When a defect pair of hafnium substituting for aluminum and scandium substituting for aluminum in 2H-aluminium nitride (charge 0, spin 1/2, about C1 symmetry, nucleus: N with 2 Al at 1.83 to 1.85 Å, 1 Hf at 2.02 Å and 1 Sc at 2.07 Å, 2.07 Å from the atom with the most spin) is calculated with HSE06, the nitrogen-14 hyperfine interaction tensor eigenvalue closest to zero is -1.56 MHz, the ¹⁴N principal hyperfine coupling constant (middle by magnitude) is -1.74 MHz, the largest-magnitude principal component of the nitrogen-14 hyperfine interaction is 3.74 MHz and the core polarisation term of the ¹⁴N isotropic HFCC is -0.70 MHz.

We ran HSE06 on a defect pair of carbon substituting for boron and sulfur substituting for nitrogen in boron nitride [F-43m] (charge +1, spin 1/2, about C3v symmetry, nucleus: N with 4 B at 1.53 to 1.58 Å, 4.39 Å from the atom with the most spin, mean of 3 alike) and found that its nitrogen-14 hyperfine interaction tensor eigenvalue closest to zero is 3.78 MHz, its ¹⁴N principal hyperfine coupling constant (middle by magnitude) is 3.79 MHz, its largest-magnitude principal component of the nitrogen-14 hyperfine interaction is 5.12 MHz and its core polarisation term of the ¹⁴N isotropic HFCC is -0.25 MHz.

We ran HSE06 on a defect pair of lithium substituting for gallium and phosphorus substituting for nitrogen in wurtzite gallium mononitride [P63mc] (charge -1, spin 1/2, about C3v symmetry, nucleus: N with 4 Ga at 1.95 to 1.96 Å, 3.4 Å from the atom with the most spin, mean of 3 alike) and found that its nitrogen-14 hyperfine interaction tensor eigenvalue closest to zero is 3.22 MHz, its ¹⁴N principal hyperfine coupling constant (middle by magnitude) is 3.27 MHz, its largest-magnitude principal component of the nitrogen-14 hyperfine interaction is 8.57 MHz and its core polarisation term of the ¹⁴N isotropic HFCC is -1.70 MHz.

When a defect pair of nitrogen substituting for oxygen and an interstitial lithium atom in monoclinic hafnium(IV) oxide [P21/c] (charge -1, spin 1/2, on the O site with 4 Hf at a mean 2.20 Å, about C1 symmetry, nucleus: N with 1 Li at 2.04 Å and 4 Hf at 2.13 to 2.23 Å, part of the defect, 3.95 Å from the atom with the most spin) is calculated with HSE06 (remark: this charge is never the stable one), the nitrogen-14 hyperfine interaction tensor eigenvalue closest to zero is -0.73 MHz, the ¹⁴N principal hyperfine coupling constant (middle by magnitude) is -0.95 MHz, the largest-magnitude principal component of the nitrogen-14 hyperfine interaction is -1.06 MHz and the core polarisation term of the ¹⁴N isotropic HFCC is 0.26 MHz.